{"formula": "Al₂Cu", "sg": "I4/mcm, No. 140", "case": "pair of substitutional titanium (replacing aluminum) and interstitial hydrogen atoms, θ phase structure, 96-site supercell, 1.87 Å apart, sharing 2 host neighbours, H beside 2 Al", "xc": "RPBE on rescaled r2SCAN geometries", "remark": "not checked against measurements; the interaction reaches far, so further shells and periodic images may matter", "binding energy (positive if they attract) [eV]": 0.111}
{"formula": "Mo", "sg": "Im-3m, No. 229", "case": "pair of substitutional titanium (replacing molybdenum) and interstitial hydrogen atoms, supercell of 108 sites, pair distance 1.83 Å, 2 shared host neighbours, H with 3 neighbouring Mo", "xc": "PBEsol on rescaled r2SCAN geometries", "remark": "not checked against measurements", "binding energy (positive if they attract) [eV]": 0.224}
{"formula": "single Sn atom on freestanding monolayer h-BN with a divacancy", "xc": "r2SCAN+rVV10", "remark": "this method missed its lab check", "binding energy (at its deepest site, against the free atom, positive if bound) [eV]": 6.85, "energy relative to the free atom (at the transition state for passing through) [eV]": -5.57, "energy relative to bulk Sn (at its deepest site) [eV]": -3.46, "energy relative to bulk Sn (at the transition state for passing through) [eV]": -2.18, "energy relative to an adatom on the pristine sheet (at its deepest site) [eV]": -6.29, "energy relative to an adatom on the pristine sheet (at the transition state for passing through) [eV]": -5.02}
{"formula": "one K atom on free-standing monolayer 1H-MoSe2 with two neighbouring empty Se columns", "xc": "HSE06+rVV10 on r2SCAN+rVV10 geometries", "remark": "the same calculation in r2SCAN+rVV10 missed its lab check", "binding energy (at its deepest site, against the free atom, positive if bound) [eV]": 3.20, "energy relative to the free atom (at the transition state for passing through) [eV]": -1.85, "energy relative to an adatom on the pristine sheet (at its deepest site) [eV]": -1.62, "energy relative to an adatom on the pristine sheet (at the transition state for passing through) [eV]": -0.27}